Task: estimate the optB88-vdW result for a neutral native tellurium interstitial in Bi3SbTe6 (space group Cm) (30-atom cell, from the pure elements) (remark: doubtful: it includes the strain energy of another functional's geometry).
Answer: defect formation energy 2.3 eV

Q: What does PET-MAD-S 1.6 (machine-learned potential) give for a neutral Zn vacancy in KZnLaH6 (space group P3m1) (54-atom cell, from the pure elements)?
A: The defect formation energy is 2.5 eV.

Task: estimate the PBE result for neutral germanium on the tin site (next to 3 Si and 1 Sn) in Sn3GeSi2 (space group P3m1) (24-atom cell, from the pure elements).
Answer: defect formation energy 0.1 eV

Task: estimate the SevenNet-l3i5 (machine-learned potential) result for a neutral P vacancy (site 2 of 2) in Al5P2As3 (space group R3m) (40-atom cell, from the pure elements).
Answer: defect formation energy 3.9 eV

Q: What does PBEsol give for a neutral cadmium vacancy defect (site 4 of 4) in Cd4Hg2STe5 (space group P3m1) (36-atom cell, from the pure elements) (remark: doubtful: it includes the strain energy of another functional's geometry)?
A: The defect formation energy is 2.8 eV.

Task: estimate the PBEsol result for a neutral As interstitial in In3PAs2 (space group I-4m2) (under -1.5% of biaxial strain in the (001) plane, 30-atom cell, from the pure elements).
Answer: defect formation energy 2.6 eV

Task: estimate the SevenNet-l3i5 (machine-learned potential) result for a neutral Si vacancy in Co3NiGeSi3 (space group R3) (32-atom cell, from the pure elements).
Answer: defect formation energy 1.0 eV

Task: estimate the PBEsol result for a neutral tin vacancy defect in a sheet of SnO (tin(II) oxide) (36-atom cell, O-rich) (remark: doubtful).
Answer: defect formation energy 0.6 eV

Task: estimate the LDA result for a neutral Te interstitial in SnBiSbTe4 (space group R3m) (28-atom cell, from the pure elements) (remark: doubtful: it includes the strain energy of another functional's geometry).
Answer: defect formation energy 1.7 eV

Task: estimate the PET-MAD-S 1.6 (machine-learned potential) result for neutral hydrogen at an interstitial site in TaGe2 (tantalum digermanide) (space group P3212) (27-atom cell, Ge-rich).
Answer: defect formation energy 0.9 eV

Q: What does MACE-MPA-0 (machine-learned potential) give for neutral titanium on the tin site in Ti2CSn MAX phase (32-atom cell, from the pure elements)?
A: The defect formation energy is 0.8 eV.

Q: What does r²SCAN give for neutral lithium at an interstitial site in MgO (magnesium monoxide) (space group Fm-3m) (54-atom cell, O-rich) (remark: doubtful: it includes the strain energy of another functional's geometry)?
A: The defect formation energy is 6.0 eV.

Task: estimate the SevenNet-0 (machine-learned potential) result for a neutral Ti vacancy in TiMoN (space group P3m1) (27-atom cell, from the pure elements).
Answer: defect formation energy 4.1 eV

Task: estimate the TPSS result for a neutral N vacancy (site 6 of 6) in Sn2Ge3SiN8 (space group Cm) (28-atom cell, from the pure elements) (remark: doubtful: it includes the strain energy of another functional's geometry).
Answer: defect formation energy 1.6 eV

Task: estimate the PET-OMat-S (machine-learned potential) result for a neutral zirconium vacancy defect in ZrNi4Zn (space group F-43m) (24-atom cell, from the pure elements).
Answer: defect formation energy 4.1 eV

Q: What does PBEsol give for a neutral calcium vacancy defect in SrCaTi2O6 (space group I-42m) (40-atom cell, from the pure elements)?
A: The defect formation energy is 8.9 eV.

Task: estimate the PBE result for a neutral Ag vacancy in AgAl (space group R-3m) (32-atom cell, Al-rich).
Answer: defect formation energy 0.5 eV

Task: estimate the PBE+D3(BJ) result for a neutral bismuth vacancy defect in BiSbTe3 (space group C2/m) (30-atom cell, from the pure elements).
Answer: defect formation energy 2.3 eV

Q: What does LDA give for a neutral selenium vacancy defect in Zn2SeTe (space group R3m) (28-atom cell, from the pure elements) (remark: doubtful: it includes the strain energy of another functional's geometry)?
A: The defect formation energy is 3.6 eV.

Task: estimate the PBE result for a neutral oxygen vacancy defect (3-fold site) in baddeleyite-type hafnium(IV) oxide (24-atom cell, Hf-rich).
Answer: defect formation energy 1.1 eV

Task: estimate the PBE result for a neutral tungsten vacancy defect in tetragonal tungsten silicide (27-atom cell, Si-rich) (remark: doubtful: it includes the strain energy of another functional's geometry).
Answer: defect formation energy 2.2 eV

Q: What does PBE give for a neutral oxygen vacancy defect (site 5 of 6) in Ba2SrTi3O9 (space group Pmm2) (30-atom cell, from the pure elements)?
A: The defect formation energy is 5.4 eV.

Task: estimate the rev-vdW-DF2 result for a neutral Mg vacancy (site 2 of 3) in MgSnO2 (space group Pm) (24-atom cell, from the pure elements).
Answer: defect formation energy 4.6 eV

Task: estimate the PBEsol result for a neutral platinum vacancy defect in PtTe (space group R-3m) (28-atom cell, Pt-rich) (remark: doubtful).
Answer: defect formation energy 1.9 eV

Q: What does PBE give for neutral indium on the gallium site (site 1 of 2) in AlInGa2S6 (space group R3) (30-atom cell, from the pure elements) (remark: doubtful: it includes the strain energy of another functional's geometry)?
A: The defect formation energy is 0.4 eV.

Task: estimate the vdW-DF2 result for a neutral native sulfur interstitial in CdZn3S3Se (space group Cm) (32-atom cell, from the pure elements) (remark: doubtful: it includes the strain energy of another functional's geometry).
Answer: defect formation energy 3.2 eV

Task: estimate the PET-OMat-S+D3(BJ) (machine-learned potential) result for a neutral S-on-Mo antisite (next to 6 Se) in MoSeS (space group P-3m1) (36-atom cell, from the pure elements).
Answer: defect formation energy 5.1 eV

Q: What does r²SCAN+D3(BJ) give for a neutral aluminum vacancy defect (site 3 of 4) in GaAl4P5 (space group Cm) (30-atom cell, from the pure elements) (remark: doubtful: it includes the strain energy of another functional's geometry)?
A: The defect formation energy is 5.7 eV.

Q: What does PET-OMat-S (machine-learned potential) give for a neutral Au vacancy in AuAlO2 (space group R-3m) (28-atom cell, from the pure elements)?
A: The defect formation energy is -0.1 eV.

Task: estimate the LDA result for a neutral tellurium vacancy defect in MoSeTe (space group P-6m2) (24-atom cell, from the pure elements) (remark: doubtful: it includes the strain energy of another functional's geometry).
Answer: defect formation energy 2.7 eV

Task: estimate the r²SCAN+SOC result for neutral titanium on the zirconium site in ZrTi2N3 (space group I4/mmm) (30-atom cell, from the pure elements) (remark: doubtful: it includes the strain energy of another functional's geometry).
Answer: defect formation energy -0.1 eV

Q: What does SevenNet-0 (machine-learned potential) give for a neutral gallium vacancy defect (site 2 of 4) in InGa4AlN6 (space group P3m1) (36-atom cell, from the pure elements)?
A: The defect formation energy is 7.1 eV.